* BaYAu (P4/nmm, No. 129): DFT-r2SCAN shear modulus G 9.4 GPa, elastic modulus 25.9 GPa, lateral contraction ratio ν 0.38, theoretical density 6.92 g cm⁻³, bulk modulus (K) 35.3 GPa, universal elastic anisotropy index 0.85
* N2O4 (P21/c, No. 14): r²SCAN+rVV10 shear modulus G 7.2 GPa, elastic modulus 18.2 GPa, lateral contraction ratio ν 0.27, theoretical density 2.09 g cm⁻³, bulk modulus (K) 13.1 GPa, universal elastic anisotropy index 2.1; vs measured: N2O4 (ionic nitrosonium nitrate, orthorhombic, Pna21): bulk modulus 42.3 GPa (298 K, Vinet fit, extrapolated to zero pressure, X-ray diffraction compression); N2O4 (solid, Im-3): density 1.979 g/cm³ (78 K)
* Ni3PtGa4 (R3): DFT-r2SCAN shear modulus G 67.0 GPa, elastic modulus 178 GPa, lateral contraction ratio ν 0.32, theoretical density 10.4 g cm⁻³, bulk modulus (K) 169 GPa, universal elastic anisotropy index 0.04
* ZnIn5S8 (F-43m): DFT-r2SCAN shear modulus G 19.5 GPa, elastic modulus 53.5 GPa, lateral contraction ratio ν 0.37, theoretical density 4.68 g cm⁻³, bulk modulus (K) 69.4 GPa, universal elastic anisotropy index 0.96
* MnAl10 (Fd-3m, No. 227): DFT-r2SCAN shear modulus G 43.6 GPa, elastic modulus 112 GPa, lateral contraction ratio ν 0.28, theoretical density 2.97 g cm⁻³, bulk modulus (K) 84.1 GPa, universal elastic anisotropy index 0.23
* PaO(AsO4) (C2/c, No. 15): DFT-r2SCAN shear modulus G 27.0 GPa, elastic modulus 65.9 GPa, lateral contraction ratio ν 0.22, theoretical density 5.46 g cm⁻³, bulk modulus (K) 16.4 GPa, universal elastic anisotropy index 8.9
* FeBi2 (I4/mcm, No. 140): DFT-r2SCAN shear modulus G 19.1 GPa, elastic modulus 52.2 GPa, lateral contraction ratio ν 0.37, theoretical density 11 g cm⁻³, bulk modulus (K) 66.3 GPa, universal elastic anisotropy index 0.21
* C14H18BrClN2 (P-1, No. 2): r²SCAN+rVV10 shear modulus G 4.8 GPa, elastic modulus 12.6 GPa, lateral contraction ratio ν 0.32, theoretical density 1.59 g cm⁻³, bulk modulus (K) 11.1 GPa, universal elastic anisotropy index 1.9
* Y2TiNbSi2 (P-4m2, No. 115): DFT-r2SCAN shear modulus G 56.5 GPa, elastic modulus 143 GPa, lateral contraction ratio ν 0.26, theoretical density 5.02 g cm⁻³, bulk modulus (K) 99.3 GPa, universal elastic anisotropy index 0.87
* Ti2WSi2 (P4/mbm, No. 127): DFT-r2SCAN shear modulus G 125 GPa, elastic modulus 308 GPa, lateral contraction ratio ν 0.23, theoretical density 7.60 g cm⁻³, bulk modulus (K) 187 GPa, universal elastic anisotropy index 0.24
* CoAl3 (C2/m, No. 12): DFT-r2SCAN shear modulus G 91.6 GPa, elastic modulus 223 GPa, lateral contraction ratio ν 0.22, theoretical density 4.07 g cm⁻³, bulk modulus (K) 130 GPa, universal elastic anisotropy index 0.09
* C15 PrNi2: DFT-r2SCAN shear modulus G 37.9 GPa, elastic modulus 103 GPa, lateral contraction ratio ν 0.35, theoretical density 8.82 g cm⁻³, bulk modulus (K) 116 GPa, universal elastic anisotropy index 0.10